Simulation summary

Crystal, Space group, Case, Theory, Result
LaCuOSe, P4/nmm, "(100) surface, 4.0 Å film", DFT-r2SCAN, nearest-neighbor distance averaged over all atoms 2.341 Å; distance between the top and bottom atomic planes of the slab 2.998 Å; shortest interatomic distance d_min 2.266 Å
CsI, -, "(110) thin film, thickness of about 10 Å, with substitution of the outermost Cs by Rb", DFT-PBE, nearest-neighbor distance averaged over all atoms 3.907 Å; vertical distance between the top and bottom atoms 6.447 Å; distance from a substituted site to the nearest host atom in the film 3.834 Å
NbWMo (001) surface, Cmcm, 6.8 Å thick layer, DFT-PBE, nearest-neighbor distance averaged over all atoms 2.713 Å; distance between the top and bottom atomic planes of the slab 4.534 Å; shortest interatomic distance d_min 2.676 Å
Al₅PAs₃Sb (11-20) surface, R3m, 4.0 Å thick layer, DFT (LDA), nearest-neighbor distance averaged over all atoms 2.382 Å; distance between the top and bottom atomic planes of the slab 3.051 Å; shortest interatomic distance d_min 2.282 Å
HgCd₂S₂Se (11-20) surface, P3m1, 6.3 Å thick layer, DFT-PBEsol, nearest-neighbor distance averaged over all atoms 2.497 Å; distance between the top and bottom atomic planes of the slab 4.679 Å; shortest interatomic distance d_min 2.455 Å
PbSiO₄ (100) surface, Pmn2₁, 9.0 Å thick layer, DFT (LDA), nearest-neighbor distance averaged over all atoms 1.814 Å; distance between the top and bottom atomic planes of the slab 9.417 Å; shortest interatomic distance d_min 1.627 Å
C1b MnCoSb (110) surface, -, 6.2 Å thick layer, DFT-PBE, nearest-neighbor distance averaged over all atoms 2.462 Å; distance between the top and bottom atomic planes of the slab 4.334 Å; shortest interatomic distance d_min 2.360 Å
HfMoAs₄ (010) surface, Cm, 10.1 Å thick layer, DFT-PBEsol, nearest-neighbor distance averaged over all atoms 2.555 Å; distance between the top and bottom atomic planes of the slab 8.637 Å; shortest interatomic distance d_min 2.451 Å
GaAlN₂ (11-20) surface, R-3m, 5.8 Å thick layer, DFT-PBEsol, nearest-neighbor distance averaged over all atoms 1.931 Å; distance between the top and bottom atomic planes of the slab 4.379 Å; shortest interatomic distance d_min 1.902 Å
Zn, -, "(0001) film, about 7 Å thick, with Ag for the outermost Zn", DFT-PBE, nearest-neighbor distance averaged over all atoms 2.633 Å; vertical distance between the top and bottom atoms 5.362 Å; distance from a substituted site to the nearest host atom in the film 3.082 Å
BiSbSeTe₂, R3m, "isolated sheet, layer count 2", PBE+D3(BJ), nearest-neighbor distance averaged over all atoms 2.976 Å; vertical distance between the top and bottom atoms 17.19 Å; mean interlayer d-spacing 9.845 Å
LiAsSe2, Cc, "(010) surface, 10.8 Å film", DFT-PBEsol, nearest-neighbor distance averaged over all atoms 2.454 Å; distance between the top and bottom atomic planes of the slab 8.352 Å; shortest interatomic distance d_min 2.328 Å
TiSi, Cmmm, "(100) surface, 5.4 Å film", DFT-PBEsol, nearest-neighbor distance averaged over all atoms 2.631 Å; distance between the top and bottom atomic planes of the slab 3.677 Å; shortest interatomic distance d_min 2.624 Å
CoNiB₂ (100) surface, Pmn2₁, 7.4 Å thick layer, DFT-PBEsol, nearest-neighbor distance averaged over all atoms 1.919 Å; distance between the top and bottom atomic planes of the slab 5.887 Å; shortest interatomic distance d_min 1.773 Å
Ge2SeS, Pmc21, "sheet, 2 layers", rev-vdW-DF2, nearest-neighbor distance averaged over all atoms 2.480 Å; vertical distance between the top and bottom atoms 7.998 Å; mean interlayer d-spacing 5.375 Å
Y₃Ag₂, -, "(100) thin film, thickness of about 8 Å, with substitution of the outermost Ag by Cu", DFT-PBE, nearest-neighbor distance averaged over all atoms 2.890 Å; vertical distance between the top and bottom atoms 6.234 Å; distance from a substituted site to the nearest host atom in the film 2.802 Å
B1 AlN (001) surface, -, 8.1 Å thick layer, DFT-r2SCAN, nearest-neighbor distance averaged over all atoms 2.006 Å; distance between the top and bottom atomic planes of the slab 6.141 Å; shortest interatomic distance d_min 1.994 Å
ScAlN₂ (11-20) surface, R-3m, 7.6 Å thick layer, DFT-PBE, nearest-neighbor distance averaged over all atoms 2.022 Å; distance between the top and bottom atomic planes of the slab 6.193 Å; shortest interatomic distance d_min 1.947 Å
Zr3Ga2, P4/mbm, "(100) surface, 10.9 Å film", DFT-PBEsol, nearest-neighbor distance averaged over all atoms 2.711 Å; distance between the top and bottom atomic planes of the slab 9.501 Å; shortest interatomic distance d_min 2.578 Å
KMo₃Te₃ (0001) surface, P6₃/m, 6.8 Å thick layer, DFT-PBEsol, nearest-neighbor distance averaged over all atoms 2.775 Å; distance between the top and bottom atomic planes of the slab 4.787 Å; shortest interatomic distance d_min 2.432 Å
InPb₄Te₅ (110) surface, I4/mmm, 12.8 Å thick layer, DFT-PBEsol, nearest-neighbor distance averaged over all atoms 3.039 Å; distance between the top and bottom atomic planes of the slab 9.782 Å; shortest interatomic distance d_min 2.953 Å
RuNiCu₃ (110) surface, I4mm, 3.6 Å thick layer, DFT-PBEsol, nearest-neighbor distance averaged over all atoms 2.391 Å; distance between the top and bottom atomic planes of the slab 1.792 Å; shortest interatomic distance d_min 2.298 Å
SnMoS₄, Pmmn, "isolated sheet, layer count 2", PBE+D3(BJ), nearest-neighbor distance averaged over all atoms 2.447 Å; vertical distance between the top and bottom atoms 8.937 Å; mean interlayer d-spacing 5.815 Å
purple plague (AuAl2), Fm-3m, "(110) surface, 8.6 Å film", DFT-PBE, nearest-neighbor distance averaged over all atoms 2.626 Å; distance between the top and bottom atomic planes of the slab 6.624 Å; shortest interatomic distance d_min 2.596 Å
IrPtO₄ (010) surface, Cmmm, 6.5 Å thick layer, DFT-PBE, nearest-neighbor distance averaged over all atoms 1.984 Å; distance between the top and bottom atomic planes of the slab 5.767 Å; shortest interatomic distance d_min 1.938 Å
In4AlP2As3, I-4m2, "(100) surface, 8.4 Å film", DFT-PBEsol, nearest-neighbor distance averaged over all atoms 2.515 Å; distance between the top and bottom atomic planes of the slab 6.913 Å; shortest interatomic distance d_min 2.433 Å
orthorhombic tridymite (SiO2), C2221, "(110) surface, 13.2 Å film", DFT-PBE, nearest-neighbor distance averaged over all atoms 1.603 Å; distance between the top and bottom atomic planes of the slab 12.00 Å; shortest interatomic distance d_min 1.545 Å
NbMo₅, -, "(100) thin film, t_film ≈ 8 Å, surface ∥ parent {111}_cubic, outermost Mo → Re", DFT-PBE, nearest-neighbor distance averaged over all atoms 2.569 Å; vertical distance between the top and bottom atoms 6.722 Å; distance from a substituted site to the nearest host atom in the film 2.414 Å
4H-CdI₂, P6₃mc, "isolated sheet, layer count 3", r2SCAN+D3(BJ), nearest-neighbor distance averaged over all atoms 3.002 Å; vertical distance between the top and bottom atoms 17.34 Å; mean interlayer d-spacing 6.943 Å
SrCaSTe (11-20) surface, R3m, 4.4 Å thick layer, DFT-PBE, nearest-neighbor distance averaged over all atoms 2.790 Å; distance between the top and bottom atomic planes of the slab 2.925 Å; shortest interatomic distance d_min 2.652 Å
monoclinic LaTaO₄ (001) surface, -, 3.8 Å thick layer, DFT-PBEsol, nearest-neighbor distance averaged over all atoms 1.960 Å; distance between the top and bottom atomic planes of the slab 3.283 Å; shortest interatomic distance d_min 1.815 Å
1T-HfSe2, P-3m1, "sheet, 1 layer", PBE+D3(BJ), nearest-neighbor distance averaged over all atoms 2.672 Å; vertical distance between the top and bottom atoms 3.165 Å; unit-cell edge length a 3.729 Å